r2SCAN with half a core hole gives an O atom (neighbours Ga at 1.85 Å (which has 5 O), In at 2.08 Å (5 O), In at 2.24 Å (6 O), Zn at 2.31 Å (5 O)) in amorphous In-Ga-Zn oxide (In:Ga:Zn = 2:1:2) (defect-free, quenched sample 2, 1 eV broadening, energy scale calibrated to ZnO's measured peak) (remark: not checked against measurements; a learned potential made the glass) a peak absorption cross section at the oxygen K edge (1st peak out of 3) of 0.94 Mb, a X-ray absorption cross-section σ at the 2nd of 3 O K-edge peaks of 0.92 Mb and an O K-edge XANES intensity at the top of peak 3 of 3 (as a cross section) of 1.03 Mb.
r2SCAN with half a core hole gives an O atom (of a hydroxyl; neighbours In at 2.12 Å (which has 7 O), In at 2.18 Å (6 O); H at 0.992 Å; 0.99 Å from the defect) at interstitial H (charge +1; as a hydroxyl; nearest metals In at 2.4 Å, In at 2.8 Å, Zn at 2.8 Å, In at 2.8 Å and In at 2.9 Å) in In-Ga-Zn oxide (amorphous, 3:1:1 metal atomic ratio) (broadening = 1 eV, energy calibrated to expt. ZnO peak) (remark: not checked against measurements; a learned potential made the glass) a peak absorption cross section at the oxygen K edge (1st peak out of 4) of 0.67 Mb, a X-ray absorption cross-section σ at the 2nd of 4 O K-edge peaks of 0.71 Mb, an O K-edge XANES intensity at the top of peak 3 of 4 (as a cross section) of 0.85 Mb and a peak absorption cross section σ_peak at the oxygen K edge (4th peak out of 4) of 1.23 Mb.
r2SCAN with half a core hole predicts that an O atom (neighbours Ga at 1.80 Å (which has 4 O), In at 2.15 Å (6 O), In at 2.19 Å (6 O)) in In-Ga-Zn oxide (amorphous, 5:1:3 metal atomic ratio) (defect-free, melt-quenched sample 1, broadened by 1 eV, energy scale aligned to the experimental peak of ZnO) (remark: not checked against measurements; a learned potential made the glass) has a peak absorption cross section at the oxygen K edge (1st peak out of 2) of 1.40 Mb and a X-ray absorption cross-section σ at the 2nd of 2 O K-edge peaks of 0.96 Mb.
LAK with a full core hole on r2SCAN geometries gives an O atom (neighbours In at 2.06 Å (which has 4 O), In at 2.07 Å (5 O), In at 2.17 Å (5 O); 2.08 Å from the defect) at an O vacancy (charge +2; the missing O was bonded to 2 In and 1 Ga; nearest metals In at 2.3 Å, In at 2.4 Å, Ga at 2.6 Å, Zn at 3.4 Å and Ga at 3.5 Å) in In-Ga-Zn oxide (amorphous, 3:1:2 metal atomic ratio) (broadening = 1 eV, energy calibrated to expt. ZnO peak) (remark: not checked against measurements; a learned potential made the glass) a peak absorption cross section at the oxygen K edge (1st peak out of 2) of 0.84 Mb and a X-ray absorption cross-section σ at the 2nd of 2 O K-edge peaks of 0.65 Mb.
r2SCAN with a full core hole gives an O atom (neighbours Ga at 1.80 Å (which has 4 O), Zn at 1.91 Å (4 O), In at 2.10 Å (5 O)) in amorphous InGaZnO4 with a low mass density of 4.75 g cm⁻³ (defect-free, melt-quenched sample 2, broadened by 1 eV, energy scale aligned to the experimental peak of ZnO) (remark: not checked against measurements; a learned potential made the glass) a peak absorption cross section at the oxygen K edge (1st peak out of 3) of 0.96 Mb, a X-ray absorption cross-section σ at the 2nd of 3 O K-edge peaks of 0.94 Mb and an O K-edge XANES intensity at the top of peak 3 of 3 (as a cross section) of 0.46 Mb.
r2SCAN with half a core hole gives an O atom (neighbours Ga at 1.83 Å (which has 4 O), Zn at 1.94 Å (4 O), In at 2.18 Å (5 O)) in In-Ga-Zn oxide (amorphous, 1:3:6 metal atomic ratio) (defect-free, melt-quenched sample 3, broadened by 1 eV, energy scale aligned to the experimental peak of ZnO) (remark: not checked against measurements; a learned potential made the glass) a peak absorption cross section at the oxygen K edge (1st peak out of 2) of 1.01 Mb and a X-ray absorption cross-section σ at the 2nd of 2 O K-edge peaks of 1.31 Mb.
r2SCAN with a full core hole predicts that an O atom (neighbours In at 2.05 Å (which has 5 O), In at 2.14 Å (6 O), In at 2.20 Å (6 O)) in In-Ga-Zn oxide (amorphous, 2:1:1 metal atomic ratio) (defect-free, melt-quenched sample 1, broadened by 1 eV, energy scale aligned to the experimental peak of ZnO) (remark: not checked against measurements; a learned potential made the glass) has a peak absorption cross section at the oxygen K edge (1st peak out of 3) of 1.18 Mb, a X-ray absorption cross-section σ at the 2nd of 3 O K-edge peaks of 0.66 Mb and an O K-edge XANES intensity at the top of peak 3 of 3 (as a cross section) of 0.39 Mb.
r2SCAN with half a core hole gives an O atom (neighbours Zn at 1.87 Å (which has 4 O), Zn at 1.92 Å (4 O), In at 2.12 Å (5 O); 3.22 Å from the defect) at an O vacancy (charge +2; the missing O was bonded to 1 In, 1 Ga and 2 Zn; nearest metals Zn at 2.4 Å, Zn at 2.4 Å, Ga at 2.6 Å, Zn at 3.3 Å and Ga at 3.4 Å) in In-Ga-Zn oxide (amorphous, 1:1:2 metal atomic ratio) (broadening = 1 eV, energy calibrated to expt. ZnO peak) (remark: not checked against measurements; a learned potential made the glass; includes a lasting rearrangement of the glass) a peak absorption cross section at the oxygen K edge (1st peak out of 3) of 0.89 Mb, a X-ray absorption cross-section σ at the 2nd of 3 O K-edge peaks of 0.91 Mb and an O K-edge XANES intensity at the top of peak 3 of 3 (as a cross section) of 0.87 Mb.
LAK with a full core hole on r2SCAN geometries predicts that an O atom (neighbours Ga at 1.85 Å (which has 5 O), Ga at 1.92 Å (5 O), In at 2.19 Å (6 O)) in In-Ga-O in the amorphous phase (In:Ga at. ratio 3:1) (defect-free, melt-quenched sample 4, broadened by 1 eV, energy scale aligned to the experimental peak of ZnO) (remark: not checked against measurements; a learned potential made the glass) has a peak absorption cross section at the oxygen K edge (1st peak out of 3) of 1.15 Mb, a X-ray absorption cross-section σ at the 2nd of 3 O K-edge peaks of 0.74 Mb and an O K-edge XANES intensity at the top of peak 3 of 3 (as a cross section) of 0.48 Mb.
r2SCAN with half a core hole gives an O atom (neighbours Zn at 1.97 Å (which has 4 O), Zn at 1.99 Å (4 O), Zn at 2.01 Å (4 O), Zn at 2.03 Å (4 O)) in In-Ga-Zn oxide (amorphous, 1:1:4 metal atomic ratio) (defect-free, melt-quenched sample 3, broadened by 1 eV, energy scale aligned to the experimental peak of ZnO) (remark: not checked against measurements; a learned potential made the glass) a peak absorption cross section at the oxygen K edge (1st peak out of 2) of 1.74 Mb and a X-ray absorption cross-section σ at the 2nd of 2 O K-edge peaks of 0.52 Mb.
r2SCAN with a full core hole predicts that an O atom (neighbours Ga at 1.82 Å (which has 4 O), Ga at 1.97 Å (4 O), In at 2.13 Å (6 O), Zn at 2.30 Å (5 O)) in In-Ga-Zn oxide (amorphous, 2:2:1 metal atomic ratio) (defect-free, melt-quenched sample 4, broadened by 1 eV, energy scale aligned to the experimental peak of ZnO) (remark: not checked against measurements; a learned potential made the glass) has a peak absorption cross section at the oxygen K edge (1st peak out of 4) of 1.12 Mb, a X-ray absorption cross-section σ at the 2nd of 4 O K-edge peaks of 0.81 Mb, an O K-edge XANES intensity at the top of peak 3 of 4 (as a cross section) of 0.47 Mb and a peak absorption cross section σ_peak at the oxygen K edge (4th peak out of 4) of 0.45 Mb.
r2SCAN with half a core hole gives an O atom (neighbours Ga at 1.77 Å (which has 4 O), Ga at 1.94 Å (3 O), Ga at 1.95 Å (6 O); 3.23 Å from the defect) at an O vacancy (charge 0; the missing O was bonded to 3 Ga; nearest metals Ga at 1.7 Å, Ga at 1.9 Å, Ga at 3.1 Å, Ga at 3.2 Å and Ga at 3.7 Å) in Ga2O3 in the amorphous state (broadening = 1 eV, energy calibrated to expt. ZnO peak) (remark: not checked against measurements; a learned potential made the glass; includes a lasting rearrangement of the glass) a peak absorption cross section at the oxygen K edge (1st peak out of 3) of 0.75 Mb, a X-ray absorption cross-section σ at the 2nd of 3 O K-edge peaks of 1.27 Mb and an O K-edge XANES intensity at the top of peak 3 of 3 (as a cross section) of 0.51 Mb.
r2SCAN with a full core hole gives an O atom (neighbours Ga at 1.93 Å (which has 4 O), Ga at 1.96 Å (3 O), Ga at 2.01 Å (4 O), In at 2.41 Å (5 O); 2.36 Å from the defect) at an O vacancy (charge 0; the missing O was bonded to 3 Ga; nearest metals Ga at 1.4 Å, Ga at 1.7 Å, Ga at 2.1 Å, Ga at 3.5 Å and Ga at 3.5 Å) in In-Ga-Zn oxide (amorphous, 1:3:2 metal atomic ratio) (broadening = 1 eV, energy calibrated to expt. ZnO peak) (remark: not checked against measurements; a learned potential made the glass) a peak absorption cross section at the oxygen K edge (1st peak out of 3) of 1.34 Mb, a X-ray absorption cross-section σ at the 2nd of 3 O K-edge peaks of 0.99 Mb and an O K-edge XANES intensity at the top of peak 3 of 3 (as a cross section) of 0.83 Mb.
r2SCAN with half a core hole gives an O atom (neighbours In at 2.13 Å (which has 6 O), In at 2.20 Å (6 O), In at 2.25 Å (6 O), In at 2.30 Å (6 O)) in In-Ga-Zn oxide (amorphous, 5:1:6 metal atomic ratio) (quenched sample #3, defects: none, rearranged to lower energy, broadening: 1 eV, energy calibration: measured ZnO peak) (remark: not checked against measurements; a learned potential made the glass) a peak absorption cross section at the oxygen K edge (1st peak out of 3) of 1.14 Mb, a X-ray absorption cross-section σ at the 2nd of 3 O K-edge peaks of 0.80 Mb and an O K-edge XANES intensity at the top of peak 3 of 3 (as a cross section) of 1.03 Mb.
LAK with a full core hole on r2SCAN geometries gives an O atom (of a hydroxyl; neighbours In at 2.23 Å (which has 5 O), In at 2.26 Å (6 O), In at 2.31 Å (5 O); H at 0.995 Å; 1.0 Å from the defect) at interstitial H (charge +1; as a hydroxyl; nearest metals In at 2.6 Å, In at 2.6 Å, In at 2.7 Å, Ga at 2.8 Å and In at 3.0 Å) in amorphous In-Ga-Zn oxide (In:Ga:Zn = 4:2:3) (1 eV broadening, energy scale calibrated to ZnO's measured peak) (remark: not checked against measurements; a learned potential made the glass) a peak absorption cross section at the oxygen K edge (1st peak out of 3) of 0.88 Mb, a X-ray absorption cross-section σ at the 2nd of 3 O K-edge peaks of 1.25 Mb and an O K-edge XANES intensity at the top of peak 3 of 3 (as a cross section) of 0.37 Mb.
LAK with a full core hole on r2SCAN geometries gives an O atom (of a hydroxyl; neighbours Ga at 1.96 Å (which has 4 O), In at 2.28 Å (5 O), In at 2.35 Å (5 O); H at 0.972 Å; 0.97 Å from the defect) at interstitial H (charge +1; as a hydroxyl; nearest metals Ga at 2.4 Å, In at 2.7 Å, In at 2.7 Å, Ga at 2.9 Å and Ga at 3.1 Å) in In-Ga-Zn oxide (amorphous, 4:1:1 metal atomic ratio) (broadening = 1 eV, energy calibrated to expt. ZnO peak) (remark: not checked against measurements; a learned potential made the glass) a peak absorption cross section at the oxygen K edge (1st peak out of 2) of 1.58 Mb and a X-ray absorption cross-section σ at the 2nd of 2 O K-edge peaks of 0.98 Mb.